Simulation summary

Within DD-PBE0 on HSE06 geometries, the Be_Al-Be_Al associate in 2H-aluminum nitride (q = -1, S = 1/2, approximate Cs symmetry) is found to have a total spin population on the Al atoms of 0.01 electrons, a total spin population on the Be atoms of 0.01 electrons and a total spin population on the N atoms of 0.98 electrons.
Within RPBE on r2SCAN geometries, Sb diffusing by the vacancy mechanism in TiC (titanium carbide) [Fm-3m] (occupying the C lattice site, associated with a missing C atom) (remark: not checked against measurements) is found to have an Eb(solute–vacancy), with Eb > 0 for attraction of 0.17 eV.
Within r2SCAN on HSE06 geometries, the Ge_In-Mg_In associate in cubic indium oxide (charge +1, spin 1/2, on the In site with 6 O at a mean 2.18 Å and the In site with 6 O at a mean 2.19 Å, about C1 symmetry, nucleus: Mg with 6 O at 2.09 to 2.28 Å, part of the defect, 2.12 Å from the atom with the most spin) (remark: a lower, rearranged state exists; the isotropic part lacks core polarization) is found to have a ²⁵Mg Fermi contact term a_iso of 3.42 MHz and an anisotropic ²⁵Mg hyperfine coupling constant b (A∥ = a + 2b) of -0.17 MHz.
Within r2SCAN molecular dynamics, the recoil ejection of O from the surface of p(2×2)-reconstructed Ge(100) slab (initially adsorbate-free, tilted dimers) with O added at a surface density of 0.8 nm⁻² (7.036 eV O recoil perpendicular to and away from the surface, outermost site, 2 O–Ge surface bonds, cell area 1.28 nm², 0 K, one run) is found to have a height gained by the oxygen atom after 5.98 fs of 0.54 Å, a height gained by the oxygen atom after 12.84 fs of 1.07 Å, a height gained by the oxygen atom after 20.2 fs of 1.50 Å, a height gained by the oxygen atom after 32.3 fs of 2.03 Å, a height gained by the oxygen atom after 47.17 fs of 2.55 Å and a height gained by the oxygen atom after 64.37 fs of 3.06 Å.
adsorption of WCl5 on fluorinated anatase TiO2(101) bearing 5.2 terminal and 5.2 bridging F per nm² (molecular adsorbate, areal density 0.86 nm⁻²) was studied in RPBE-D3//r2SCAN+rVV10 (remark: not checked against measurements; the gap nearly closes, so it's sensitive to the cell and method), where its adsorption energy E_ads (negative = exothermic) equals -0.93 eV.
Ni on Rh's site in RhSi [Pnma] was studied in DFT-r2SCAN, where its Bader charge on Ni equals -0.23 e, its Ni site moment, m(Ni) equals 0 μ_B, its trace of the relaxation volume tensor equals -2.9 Å^3, its nearest Ni–Si separation equals 2.36 Å and its nearest Ni–Rh separation equals 2.77 Å.
Within transition-state theory on r2SCAN+rVV10, the etch step SF6(g) → 2 F (each on 1 In) + SF4 (near the surface, with no covalent bond to it) (SF6 breaking its S-F bond) on bare InP(110) surface (lateral cell area of 1.47 nm²) (remark: not checked against measurements; a spin crossing wasn't calculated) is found to have a lg(r/s⁻¹) per free surface site at 25 °C, starting from the gas at a pressure of 1 Torr of -6.7, a lg(r/s⁻¹) per free surface site at 250 °C, starting from the gas at a pressure of 1 Torr of -2.0, a lg(r/s⁻¹) per free surface site at 600 °C, starting from the gas at a pressure of 1 Torr of 0.7, a common logarithm of the elementary-step rate constant in s⁻¹ at 25 °C, referenced to the adsorbed state of -0.9, a common logarithm of the elementary-step rate constant in s⁻¹ at 250 °C, referenced to the adsorbed state of 5.5 and a common logarithm of the elementary-step rate constant in s⁻¹ at 600 °C, referenced to the adsorbed state of 9.0.
Within DD-PBE0 on HSE06 geometries, the W_Hf-H_i associate in ordered Hf0.5Zr0.5O2 [Pc] (polar orthorhombic phase, Hf and Zr in alternate (001) planes, charge -2, spin 1/2, about C1 symmetry, nucleus: Zr with 7 O at 2.05 to 2.22 Å, 3.44 Å from the atom with the most spin) (remark: hardly checked against measurements for such a metal; the isotropic part is numerically unsure by about 3 MHz; the isotropic part lacks core polarization) is found to have an isotropic hyperfine parameter a for zirconium-91 of -10.8 MHz.